Simulation summary

r²SCAN on r²SCAN+rVV10 geometries gives a C atom (in a molecule with no bond to the surface; bonded to 3 H and Si; C-Si 1.86 Å; one of 2 alike) of intact adsorbed SiMe3(OEt) on (2×2)-O/Ru(0001) (0.25 ML, hcp hollow) (surface concentration Γ = 0.99 nm⁻²) (remark: the hole is probably overscreened in this small cell) a Bader charge of C (with the core hole, counting its charge) of -1.38 e and an adsorbate's gain of Bader electrons with the core hole (which overstates the charge transfer) of 0.30.